DFT results

TaN₂H₂ in R3m, #160 / r²SCAN+rVV10 / ρ_calc: 8.01 g/cc / signed distance to the hull of all other phases (positive above): 92 meV/atom / cohesion energy: 5.26 eV/atom
lead metagermanate in R3̄, #148 / r²SCAN / ρ_calc: 6.76 g/cc / signed distance to the hull of all other phases (positive above): -19 meV/atom / cohesion energy: 4.69 eV/atom; vs experiment: PbGeO3 (phase not stated): density = 6.54 g/cm³ (single crystal)
Hf5W3O19 in P-1 / r²SCAN / ρ_calc: 7.63 g/cc / signed distance to the hull of all other phases (positive above): 38 meV/atom / cohesion energy: 7.16 eV/atom
β-magnesium molybdate / r²SCAN / ρ_calc: 3.81 g/cc / signed distance to the hull of all other phases (positive above): -46 meV/atom / cohesion energy: 5.61 eV/atom
K₂ScTe₂ in P3̄m1, #164 / r²SCAN+rVV10 / ρ_calc: 3.22 g/cc / signed distance to the hull of all other phases (positive above): 108 meV/atom / cohesion energy: 3.38 eV/atom / electronic density of states at the Fermi level N(EF): 0.32 per eV per atom
CsIn₄Sb₅ in Pm, #6 / r²SCAN+rVV10 / ρ_calc: 5.29 g/cc / signed distance to the hull of all other phases (positive above): 39 meV/atom / cohesion energy: 2.80 eV/atom / electronic density of states at the Fermi level N(EF): 0.08 per eV per atom
tungsten dinitride in P6̄m2, #187 / r²SCAN / ρ_calc: 12.32 g/cc / cohesion energy: 6.21 eV/atom; vs experiment: WN2 (phase not stated): density = 7.7 g/cm³ (298 K)
trigonal iridium ditelluride / rev-vdW-DF2 / ρ_calc: 10.08 g/cc / signed distance to the hull of all other phases (positive above): 25 meV/atom / electronic density of states at the Fermi level N(EF): 0.61 per eV per atom; vs experiment: density = 10.3 g/cm³ (X-ray density)